| Formula | System | Theory | Remark | Quadrupole coupling constant C_Q of ¹¹⁵In [MHz] |
|---|---|---|---|---|
| amorphous In-Ga-Zn oxide (In:Ga:Zn = 3:2:1) | In atom (bonded to 5 O; 3.47 Å from the defect) at interstitial H (charge +1; as a hydroxyl; nearest metals Ga at 2.2 Å, Ga at 2.4 Å, Zn at 2.5 Å, In at 3.0 Å and In at 3.0 Å) | HSE06 on r2SCAN geometries | such values missed their lab check, which had only other elements; a learned potential made the glass; the sign means little, as η is near 1 | 200 |